First-principles data

Task: estimate the HSE06@PBE result for monoclinic ordered Cd0.25Zn0.75Se0.5Te0.5 (Pm) (+2.4% biaxial strain in the (001) plane, other dimensions held).
Answer: calculated band gap 1.3 eV